[transition-state theory on HSE06-D3(BJ)//r²SCAN+rVV10] methylated amorphous SiO2 (a model of SiOCH), with 2.8 Si-CH3 and 1.4 OH per nm², carrying the product of O-H* + MoO2Br2 → O-MoO2Br* + HBr, reaction MoO2Br* + H2 → MoHOBr(OH)*, 1.45 nm² cell, gas at 10 Pa (remark: not checked against measurements; one patch of a glass that a learned potential made; the product can fall back, so it assumes a further step that takes 1 s; the slab may have a lower form; with estimated vibrations): log10 of the net rate per site in s⁻¹, ignoring competing reactions (150 °C) = -17.1, log10 of the net rate per site in s⁻¹, ignoring competing reactions (250 °C) = -16.0, log10 of the net rate per site in s⁻¹, ignoring competing reactions (350 °C) = -15.3, log10 of the net rate per site in s⁻¹, ignoring competing reactions (450 °C) = -14.8
[transition-state theory on rev-vdW-DF2//r²SCAN+rVV10] amorphous Al2O3 with 7.2 OH per nm², reaction O-H* + MoO2Cl2 → O-MoO2Cl* + HCl at a full inhibitor layer of chlorotrimethylsilane (bound by SiMe3Cl + H* → SiC3H9* + HCl; 2.7 per nm²), 1.11 nm² cell, gas at 10 Pa (remark: not checked against measurements; one patch of a glass that a learned potential made; the slab has a lower form; with estimated vibrations): log10 of the net rate per site in s⁻¹, ignoring competing reactions (250 °C) = -4.6, log10 of the net rate per site in s⁻¹, ignoring competing reactions (400 °C) = -3.9, log10 of the net rate per site in s⁻¹, ignoring competing reactions (550 °C) = -3.4
[transition-state theory on rev-vdW-DF2//r²SCAN+rVV10] pristine W(110), reaction [C5H14NSi]* + Hf(NMe2)4 → NMe2* + [C5H14NSi]Hf(NMe2)3* (Hf(NMe2)4 = tetrakis(dimethylamido)hafnium) at a full inhibitor layer of (dimethylamino)trimethylsilane (bound by SiMe3(NMe2) → SiC5H14N* + ½ H2; 2.0 per nm²), surface cell area 1.48 nm², p = 10 Pa (remark: not checked against measurements; the product can fall back, so it assumes a further step that takes 1 s; with estimated vibrations): log10 of the net rate per site in s⁻¹, ignoring competing reactions (150 °C) = -29.3, log10 of the net rate per site in s⁻¹, ignoring competing reactions (250 °C) = -25.0, log10 of the net rate per site in s⁻¹, ignoring competing reactions (350 °C) = -22.6
[transition-state theory on HSE06-D3(BJ)//r²SCAN+rVV10] β-Si3N4(0001) (surface groups per nm²: 6.0 Si-H, 6.0 NH), reaction Si-H* + SiMe3(NMe2) → Si-SiMe3* + HNMe2 (SiMe3(NMe2) = (dimethylamino)trimethylsilane), surface cell area 1.50 nm², p = 10 Pa (remark: r2SCAN+rVV10 missed its lab check on sticking probabilities; with estimated vibrations): log10 of the net rate per site in s⁻¹, ignoring competing reactions (150 °C) = -26.1, log10 of the net rate per site in s⁻¹, ignoring competing reactions (250 °C) = -22.0, log10 of the net rate per site in s⁻¹, ignoring competing reactions (350 °C) = -19.3, log10 of the net rate per site in s⁻¹, ignoring competing reactions (450 °C) = -17.2
[transition-state theory on rev-vdW-DF2//r²SCAN+rVV10] a-Ta2O5 (4.7 OH/nm²), reaction HfCp2Cl2 → HfC10H10Cl* + Cl* (HfCp2Cl2 = dichlorobis(cyclopentadienyl)hafnium), surface cell area 1.27 nm², p = 10 Pa (remark: this method missed its lab check on sticking probabilities; one patch of a glass that a learned potential made; other bonds change too; the product can fall back, so it assumes a further step that takes 1 s; the slab has a lower form; with estimated vibrations): log10 of the net rate per site in s⁻¹, ignoring competing reactions (150 °C) = 0.3, log10 of the net rate per site in s⁻¹, ignoring competing reactions (250 °C) = -2.4, log10 of the net rate per site in s⁻¹, ignoring competing reactions (350 °C) = -4.4, log10 of the net rate per site in s⁻¹, ignoring competing reactions (450 °C) = -5.8
[transition-state theory on optB88-vdW//r²SCAN+rVV10] pristine Ru(0001), reaction HfCp(NMe2)3 → Hf(C5H5)(NMe2)2* + NMe2* (HfCp(NMe2)3 = (cyclopentadienyl)tris(dimethylamido)hafnium) at a full inhibitor layer of thiophene (bound by thiophene → C4H4S*; 2.5 per nm²), less one molecule per cell,, surface cell area 1.57 nm², p = 10 Pa (remark: not checked against measurements; no saddle was found; the product can fall back, so it assumes a further step that takes 1 s; the products lie above the transition state; with estimated vibrations): log10 of the net rate per site in s⁻¹, ignoring competing reactions (150 °C) = -17.4, log10 of the net rate per site in s⁻¹, ignoring competing reactions (250 °C) = -18.0, log10 of the net rate per site in s⁻¹, ignoring competing reactions (350 °C) = -18.4
[transition-state theory on optB88-vdW//r²SCAN+rVV10] bare TiN(100) surface, reaction TiCl4 → TiCl4* (between the inhibitors) at a full inhibitor layer of acetylacetone (enol) (bound by Hacac → C5H7O2* + ½ H2; 3.4 per nm²), less one molecule per cell,, surface cell area 1.78 nm², p = 10 Pa (remark: not checked against measurements; from a constrained structure, not a true saddle; the adsorbed precursor is ionized, so this holds only at about one per cell; the product can fall back, so it assumes a further step that takes 1 s; the top may be a constrained point on the way into the layer; with estimated vibrations): log10 of the net rate per site in s⁻¹, ignoring competing reactions (150 °C) = 4.3, log10 of the net rate per site in s⁻¹, ignoring competing reactions (250 °C) = 3.4, log10 of the net rate per site in s⁻¹, ignoring competing reactions (350 °C) = 0.8
[transition-state theory on optB88-vdW//r²SCAN+rVV10] pristine Co(0001), reaction Ta(NMe2)5 → C10H29N5Ta* + H* (by C-H scission; Ta(NMe2)5 = pentakis(dimethylamido)tantalum), surface cell area 0.84 nm², p = 10 Pa (remark: r2SCAN+rVV10 missed its lab check on sticking probabilities; assumes that the H is carried off; crowded by its periodic images): log10 of the net rate per site in s⁻¹, ignoring competing reactions (150 °C) = 4.1, log10 of the net rate per site in s⁻¹, ignoring competing reactions (250 °C) = 4.1, log10 of the net rate per site in s⁻¹, ignoring competing reactions (350 °C) = 4.0, log10 of the net rate per site in s⁻¹, ignoring competing reactions (450 °C) = 4.0
[transition-state theory on ωB97M-V//r²SCAN+rVV10] model native oxide of Mo: a-MoO3, 4.1 OH nm⁻², reaction O-H* + HfCl4 → O-HfCl3* + HCl at a full inhibitor layer of acetic acid (bound by AcOH + OH* → C2H3O2* + H2O; 4.1 per nm²), less one molecule per cell,, surface cell area 1.46 nm², p = 10 Pa (remark: not checked against measurements; a structure isn't fully relaxed; from a constrained structure, not a true saddle; one patch of a glass that a learned potential made; the reference layer relaxed to a lower form; the true top may be higher; with estimated vibrations): log10 of the net rate per site in s⁻¹, ignoring competing reactions (150 °C) = 4.2, log10 of the net rate per site in s⁻¹, ignoring competing reactions (250 °C) = 4.1, log10 of the net rate per site in s⁻¹, ignoring competing reactions (350 °C) = 4.0
[transition-state theory on optB88-vdW//r²SCAN+rVV10] a-HfO2 (6.7 OH/nm²), reaction Hf(NMe2)4 → HfC8H24N4(H)* (in which the surface's O-H bond parts, with what it took from the surface in brackets; Hf(NMe2)4 = tetrakis(dimethylamido)hafnium) at a full inhibitor layer of methanethiol (bound by MeSH + OH* → CH3S* + H2O; 3.3 per nm²), less one molecule per cell,, surface cell area 1.19 nm², p = 10 Pa (remark: not checked against measurements; one patch of a glass that a learned potential made; the product can fall back, so it assumes a further step that takes 1 s; with estimated vibrations): log10 of the net rate per site in s⁻¹, ignoring competing reactions (150 °C) = 1.4, log10 of the net rate per site in s⁻¹, ignoring competing reactions (250 °C) = -2.9, log10 of the net rate per site in s⁻¹, ignoring competing reactions (350 °C) = -5.7
[transition-state theory on r²SCAN+rVV10] monoclinic ZrO2(-111), hydroxylated (4.5 bridging OH per nm²), reaction C4H10O3P* + H2 → BuPO3H2 + H* at a full inhibitor layer of butylphosphonic acid (bound by BuPO3H2 + OH* → PC4H10O3* + H2O; 4.5 per nm²), surface cell area 1.33 nm², p = 10 Pa (remark: this method missed its lab check on layers' densities and losses; an unconfirmed saddle; other bonds change too; the reference surface relaxed to a lower form; the saddle may be that of another motion; with estimated vibrations): log10 of the net rate per site in s⁻¹, ignoring competing reactions (150 °C) = -31.1, log10 of the net rate per site in s⁻¹, ignoring competing reactions (250 °C) = -24.4, log10 of the net rate per site in s⁻¹, ignoring competing reactions (350 °C) = -20.0, log10 of the net rate per site in s⁻¹, ignoring competing reactions (450 °C) = -16.8
[transition-state theory on optB88-vdW//r²SCAN+rVV10] pristine Cu(111), reaction BuCHCH2 → C6H11* + H* (by C-H scission; BuCHCH2 = 1-hexene), surface cell area 0.88 nm², p = 10 Pa (remark: r2SCAN+rVV10 missed its lab check on sticking probabilities; assumes that the H is carried off): log10 of the net rate per site in s⁻¹, ignoring competing reactions (150 °C) = -3.2, log10 of the net rate per site in s⁻¹, ignoring competing reactions (250 °C) = -2.7, log10 of the net rate per site in s⁻¹, ignoring competing reactions (350 °C) = -2.3, log10 of the net rate per site in s⁻¹, ignoring competing reactions (450 °C) = -2.0
[transition-state theory on rev-vdW-DF2//r²SCAN+rVV10] Si(110) at 1 ML H coverage (one H on every top-layer Si), reaction Si-H* + BCl3 → Si-BCl2* + HCl, surface cell area 1.25 nm², p = 10 Pa (remark: this method missed its lab check on sticking probabilities; with estimated vibrations): log10 of the net rate per site in s⁻¹, ignoring competing reactions (150 °C) = -18.6, log10 of the net rate per site in s⁻¹, ignoring competing reactions (250 °C) = -15.0, log10 of the net rate per site in s⁻¹, ignoring competing reactions (350 °C) = -12.5, log10 of the net rate per site in s⁻¹, ignoring competing reactions (450 °C) = -10.7